Simulation summary

1. α-trigermanium tetranitride, C_{N} defect (site 3 of 4), 1 in 16: r2SCAN ΔE_sub 2.67 eV
2. MgHg4Te5 [No. 22], In_{Hg} defect (site 1 of 2), 1 in 12: LDA (remark: doubtful: it includes the strain energy of another functional's geometry) ΔE_sub 0.17 eV
3. B20 rhodium monosilicide, Ga_{Si} defect, 1 in 16: PBE (remark: doubtful) ΔE_sub 0.20 eV
4. HfZr2S5Se [P3m1], Bi substituting for Se, 1 in 4: MACE-MPA-0+D3(BJ) (machine-learned potential) ΔE_sub 1.74 eV
5. GaAl2BP4 [No. 25], Ge_{B} defect, 1 in 4: r2SCAN (remark: doubtful) ΔE_sub -0.26 eV
6. TiNiSi2 [No. 123], Nb_{Ti} defect, 1 in 8: PBE (remark: doubtful: it includes the strain energy of another functional's geometry) ΔE_sub 0.57 eV
7. Al4TeSeS2 [No. 156], Hg_{Al} defect (site 1 of 4), 1 in 16: MACE-MPA-0+D3(BJ) (machine-learned potential) ΔE_sub 1.04 eV
8. CsCl-type LiHg [No. 221], Pb_{Hg} defect, 1 in 16: LDA (remark: doubtful: it includes the strain energy of another functional's geometry) ΔE_sub 0.33 eV
9. NaLiGeTeO6 [R3], Sn substituting for Ge, 1 in 4: r2SCAN ΔE_sub 0.26 eV
10. NbMoS4 [No. 187], Sb_{Nb} defect, under +3% of biaxial strain in the (0001) plane, 1 in 4: PBE+D3(BJ) ΔE_sub 4.23 eV
11. Al3B2P5 [Cm], C substituting for P (next to 1 Al and 3 B), 1 in 15: PBE ΔE_sub 2.76 eV
12. LaRu4P12 [Im-3], Ir substituting for Ru, 1 in 8: BLYP (remark: doubtful: it includes the strain energy of another functional's geometry) ΔE_sub -0.92 eV
13. PtInGa [No. 216], Zn_{In} defect, 1 in 8: PET-OMAD-S (machine-learned potential) ΔE_sub 0.20 eV
14. D022 vanadium trialuminide, In_{Al} defect (site 1 of 2), 1 in 27: PET-MAD-S 1.6 (machine-learned potential) ΔE_sub 1.36 eV
15. HfTiSi2C4 [No. 156], Ga_{Si} defect (site 1 of 2), 1 in 8: PET-MAD-S 1.6+D3(BJ) (machine-learned potential) ΔE_sub 1.55 eV
16. TaPtS3Se [No. 156], As_{S} defect (site 2 of 3), 1 in 12: PBE+D3(BJ) ΔE_sub 0.86 eV
17. IrAl3 [No. 221], Mn_{Ir} defect, 1 in 8: PBEsol ΔE_sub 1.71 eV
18. WMo3S8 [No. 25], As_{S} defect (site 4 of 4), 1 in 16: r2SCAN+D3(BJ) ΔE_sub 2.05 eV
19. InGaAlAs3 [No. 156], Si_{In} defect, 1 in 4: LDA (remark: doubtful) ΔE_sub 0.80 eV
20. In4Al2N5P [No. 8], Ge_{Al} defect (site 2 of 2), 1 in 4: LDA (remark: doubtful: it includes the strain energy of another functional's geometry) ΔE_sub 2.79 eV
21. rock-salt PbTe [Fm-3m], In substituting for Pb, 1 in 16: SevenNet-0 (machine-learned potential) ΔE_sub 0.28 eV
22. Hf5S6Se4 [No. 156], Y_{Hf} defect (site 4 of 5), 1 in 15: PET-OMat-S+D3(BJ) (machine-learned potential) ΔE_sub 0.28 eV
23. Sn6C5Ge [No. 156], As_{C} defect (site 5 of 5), 1 in 15: rVV10 ΔE_sub -0.19 eV
24. Si2CGe [No. 160], As_{C} defect, 1 in 7: SevenNet-l3i5 (machine-learned potential) (remark: doubtful: it relaxed to a cell whose proportions differ from the given one's by over 8%) ΔE_sub -0.01 eV